| formula | space group | system | functional | remark | result | measured |
|---|---|---|---|---|---|---|
| Ag | - | film, in (0001) orientation,, ≈14 Å thick, Ag → Rh substitution at the outermost Ag sites | PBE | doubtful | largest local magnetic moment (spin contribution) 0.662 μ_B | - |
| epsilon-TaN | P6̄2m | (101̄0) surface plane, film thickness 15.0 Å | optB88-vdW | - | work function 3.67 eV | TaN (phase not stated): work function = 4.3 eV (film, approximate, gate metal) |
| α-quartz GeO2 | P3221 | (0001) surface, 7.7 Å film | PBEsol | doubtful: it includes the strain energy of another functional's geometry | surface energy σ 0.71 J/m^2 | - |
| trigonal Te | P3₁21 | (0001) surface plane, film thickness 18.0 Å | PET-MAD-S 1.6 (machine-learned potential) | doubtful: this method may have relaxed the cell to another structure than the given one | surface energy σ 0.51 J/m^2 | - |
| Pt₃TeSe₅ | P3m1 | substitutional chlorine on the selenium site (ClSe) (site 4 of 5), 5% Cl-doped | r2SCAN+D3(BJ) | - | a 3.789 angstrom; c lattice constant 15.55 angstrom; mean distance between the dopant and its 3 nearest neighbours 2.587 angstrom; atomic volume change ΔΩ/Ω_0 0.275 % | - |
| MoSSe | P6₃mc | 2D sheet, 3-layer slab | PBE+D3(BJ) | - | energy of cleavage 0.64 J/m^2 | - |
| Pb₄TeSe₃ | Pm3̄m | neutral hydrogen in an interstitial position (Hᵢ), 32-atom supercell, referenced to the pure elements | PET-OMAD-S (machine-learned potential) | - | defect formation energy 0.87 eV | - |
| L10 PtMn | - | neutral manganese vacancy (VMn), 32-atom host supercell | PBE | - | average outward movement of the atoms coordinating the defect site -0.024 angstrom; maximum host-atom displacement Δr_max 0.049 angstrom | - |